Simulation summary

Q: What does DD-PBE0 on HSE06 geometries give for the tin–iron complex (Sn_Ga–Fe_Ga) in wurtzite gallium nitride (P63mc) (charge 0, spin 2, about Cs symmetry, nucleus: Ga with 4 N at 1.92 to 1.96 Å, 3.26 Å from the atom with the most spin, mean of 2 alike) (remark: the isotropic part lacks core polarization)?
A: The gallium-69 contact hyperfine constant is 4.94 MHz and the ⁶⁹Ga anisotropic hyperfine parameter b (A∥ = a + 2b) is 0.62 MHz.